- gaseous BBr3(PMe3), name: tribromo(trimethylphosphine)boron: ωB97M-V//ωB97X-D3(BJ) positive-ion energy change on relaxing from the neutral's geometry -0.51 eV
- gaseous Hf(OiPr)4, name: tetraisopropoxohafnium: ωB97M-V//ωB97X-D3(BJ) positive-ion energy change on relaxing from the neutral's geometry -0.67 eV
- gaseous InCl3(CO), name: carbonyltrichloroindium: ωB97M-V//ωB97X-D3(BJ) positive-ion energy change on relaxing from the neutral's geometry -0.97 eV
- gaseous Ca(O2CH), name: (formato)calcium: ωB97M-V//ωB97X-D3(BJ) positive-ion energy change on relaxing from the neutral's geometry -0.11 eV, energy of the optimised anion relative to the vertically formed anion -0.06 eV
- gaseous WF5(OEt), name: ethoxopentafluorotungsten: ωB97M-V//ωB97X-D3(BJ) (remark: the ion is at best metastable) positive-ion energy change on relaxing from the neutral's geometry -1.39 eV
- gaseous RuCl2(CO), name: carbonyldichlororuthenium: ωB97M-V//ωB97X-D3(BJ) (remark: a ground state's spin is unsure) positive-ion energy change on relaxing from the neutral's geometry -0.34 eV
- gaseous TiCl3(NC4H8), name: trichloro(pyrrolidino)titanium: ωB97M-V//ωB97X-D3(BJ) (remark: the ion is at best metastable) positive-ion energy change on relaxing from the neutral's geometry -0.61 eV
- gaseous SiF(NH2), name: amidofluorosilicon: ωB97M-V//ωB97X-D3(BJ) positive-ion energy change on relaxing from the neutral's geometry -0.44 eV
- gaseous Zn(acac), name: (acetylacetonato)zinc: ωB97M-V//ωB97X-D3(BJ) positive-ion energy change on relaxing from the neutral's geometry -0.62 eV, energy of the optimised anion relative to the vertically formed anion -0.54 eV
- gaseous Si(NH3), name: amminesilicon: ωB97M-V//ωB97X-D3(BJ) positive-ion energy change on relaxing from the neutral's geometry -0.04 eV
- gaseous AlH2(CF3), name: dihydrido(trifluoromethyl)aluminium: ωB97M-V//ωB97X-D3(BJ) cation relaxation energy (E_rearranged − E_neutral geometry) -1.65 eV, energy of the optimised anion relative to the vertically formed anion -0.37 eV
- gaseous CrOCl, name: chlorooxochromium: ωB97M-V//ωB97X-D3(BJ) (remark: a ground state's spin is unsure; spin-contaminated) positive-ion energy change on relaxing from the neutral's geometry -0.25 eV
- gaseous AlFI, name: fluoroiodoaluminium: ωB97M-V//ωB97X-D3(BJ) positive-ion energy change on relaxing from the neutral's geometry -0.86 eV, energy of the optimised anion relative to the vertically formed anion -0.56 eV
- gaseous Hf(NH3), name: amminehafnium: ωB97M-V//ωB97X-D3(BJ) positive-ion energy change on relaxing from the neutral's geometry -0.10 eV
- gaseous HfCl3(NH2), name: amidotrichlorohafnium: ωB97M-V//ωB97X-D3(BJ) positive-ion energy change on relaxing from the neutral's geometry -0.61 eV, energy of the optimised anion relative to the vertically formed anion -0.68 eV
- gaseous Ge(CH2SiMe3)Cl3, name: trichloro(trimethylsilylmethyl)germane: ωB97M-V//ωB97X-D3(BJ) positive-ion energy change on relaxing from the neutral's geometry -0.90 eV
- gaseous Nb(OEt)4, name: tetraethoxoniobium: ωB97M-V//ωB97X-D3(BJ) positive-ion energy change on relaxing from the neutral's geometry -1.29 eV
- gaseous W(OH)3, name: trihydroxotungsten: ωB97M-V//ωB97X-D3(BJ) (remark: a ground state's spin is unsure) positive-ion energy change on relaxing from the neutral's geometry -1.49 eV, energy of the optimised anion relative to the vertically formed anion -0.15 eV
- gaseous SnCl3(OSiMe3), name: trichloro(trimethylsiloxo)tin: ωB97M-V//ωB97X-D3(BJ) positive-ion energy change on relaxing from the neutral's geometry -0.99 eV, energy of the optimised anion relative to the vertically formed anion -1.38 eV
- gaseous CF3CH2CH3, name: 1,1,1-trifluoropropane: ωB97M-V//ωB97X-D3(BJ) positive-ion energy change on relaxing from the neutral's geometry -1.23 eV
- gaseous IrOCl4, name: tetrachlorooxoiridium: ωB97M-V//ωB97X-D3(BJ) (remark: spin-contaminated; lacks the spin-orbit correction) cation relaxation energy (E_rearranged − E_neutral geometry) -0.58 eV
- gaseous Mo(O)Et, name: ethyloxomolybdenum: ωB97M-V//ωB97X-D3(BJ) (remark: a ground state's spin is unsure) cation relaxation energy (E_rearranged − E_neutral geometry) -0.22 eV, energy of the optimised anion relative to the vertically formed anion -0.32 eV
- gaseous Al(EtCp), name: (ethylcyclopentadienyl)aluminium: ωB97M-V//ωB97X-D3(BJ) positive-ion energy change on relaxing from the neutral's geometry -0.36 eV
- gaseous Sn(GeH3)Cl3, name: trichloro(germyl)tin: ωB97M-V//ωB97X-D3(BJ) positive-ion energy change on relaxing from the neutral's geometry -0.74 eV, energy of the optimised anion relative to the vertically formed anion -1.27 eV
- gaseous HfCl2, name: hafnium dichloride: ωB97M-V//ωB97X-D3(BJ) positive-ion energy change on relaxing from the neutral's geometry -0.59 eV, energy of the optimised anion relative to the vertically formed anion -0.09 eV
- gaseous HO2, name: hydroperoxyl radical: ωB97M-V//ωB97X-D3(BJ) positive-ion energy change on relaxing from the neutral's geometry -0.27 eV, energy of the optimised anion relative to the vertically formed anion -0.47 eV
- gaseous GeH2(SiH3), name: dihydrido(silyl)germanium: ωB97M-V//ωB97X-D3(BJ) positive-ion energy change on relaxing from the neutral's geometry -0.71 eV, energy of the optimised anion relative to the vertically formed anion -0.73 eV
- gaseous InMe(NMe2), name: (dimethylamido)(methyl)indium: ωB97M-V//ωB97X-D3(BJ) positive-ion energy change on relaxing from the neutral's geometry -1.21 eV, energy of the optimised anion relative to the vertically formed anion -0.39 eV
- gaseous TiOI2, name: diiodooxotitanium: ωB97M-V//ωB97X-D3(BJ) cation relaxation energy (E_rearranged − E_neutral geometry) -0.64 eV, energy of the optimised anion relative to the vertically formed anion -0.32 eV
- gaseous TaF5, name: tantalum pentafluoride: ωB97M-V//ωB97X-D3(BJ) positive-ion energy change on relaxing from the neutral's geometry -1.71 eV, energy of the optimised anion relative to the vertically formed anion -0.91 eV
- gaseous i-C3F7, name: heptafluoroisopropyl radical: ωB97M-V//ωB97X-D3(BJ) positive-ion energy change on relaxing from the neutral's geometry -0.87 eV, energy of the optimised anion relative to the vertically formed anion -0.93 eV
- gaseous CH3Br, name: bromomethane: ωB97M-V//ωB97X-D3(BJ) positive-ion energy change on relaxing from the neutral's geometry -0.03 eV